* Fm-3m NaCl(100) on top of C2/c SrGa₄O₇(110): r2SCAN+rVV10 work of separation (WoS) 0.806 J/m², shortest interatomic distance across the interface 2.18 Å, interfacial dipole -0.432 eV
* Fm-3m MgS(100) on top of Pbcm TlF(100): r2SCAN+rVV10 work of separation (WoS) 0.416 J/m², shortest interatomic distance across the interface 1.97 Å, interfacial dipole 1.30 eV
* Fd-3m ScNi₂(110) on top of R3m NiS(02-21): r2SCAN+rVV10 work of separation (WoS) 3.21 J/m², shortest interatomic distance across the interface 2.13 Å, junction contact potential -1.32 eV
* R-3m RbErO2(0001) on I41/amd ZrSiO4(100): r2SCAN+rVV10 work of separation (WoS) 0.367 J/m², shortest interatomic distance across the interface 3.08 Å, interfacial dipole -1.63 eV
* Fm-3m ZrO₂(111) on top of P6₃/m Ca₅P₃O₁₂F(0001): r2SCAN+rVV10 work of separation (WoS) 0.778 J/m², shortest interatomic distance across the interface 2.18 Å, interfacial dipole 1.37 eV
* Ni(001) on WO₃(−101) (monoclinic tungsten trioxide type): r2SCAN+rVV10 (remark: this method failed a lab check: a work of adhesion's change between two substrates) interfacial cleavage energy 1.07 J/m², Wad (capped at 2γ_metal) 1.07 J/m², contact angle 129 °
* Fm-3m Na₂Se(111) on top of P6₃/mmc Li₃P(0001): r2SCAN+rVV10 work of separation (WoS) 0.481 J/m², shortest interatomic distance across the interface 2.50 Å, interfacial dipole -0.199 eV
* R-3m Ba₃V₂O₈(0001) on top of Cm ScAl₃N₄(010) [wurtzite (11-20)]: r2SCAN+rVV10 work of separation (WoS) 0.910 J/m², shortest interatomic distance across the interface 1.88 Å, interfacial dipole -2.28 eV